DFT results

| Compound | Symmetry | Method | Remark | net spin moment [μ_B/atom] | experiment |
|---|---|---|---|---|---|
| KCu2Cl4F | P-1 | r2SCAN+rVV10 | - | 0.00 | - |
| InOsO4 | I41md | r²SCAN | - | 0.00 | - |
| NiMn2O4 | P2/m | r2SCAN+U | - | 0.86 | NiMn2O4 (Fd-3m): saturation moment per atom = 0.0943 μB (cation distribution parameter y = 0.80) |
| Ba2ScCrN4 | P-1 | r²SCAN | the magnetic order is undecided | 0.06 | - |
| Y2Rh5AlB2 | P4/mbm | r²SCAN | - | 0.00 | - |
| Y4O5 | P2 | r²SCAN | the magnetic order is undecided | 0.03 | - |
| InGe | P21/m | r²SCAN | - | 0.00 | - |
| β-GeSe2 | - | r2SCAN+rVV10 | - | 0.00 | - |